With r2SCAN+rVV10, we obtain for Si₃O₂Cl₈ (No. 62) a shortest Si–O bond length of 1.61 angstrom and a shortest Si–Cl bond length of 2.01 angstrom.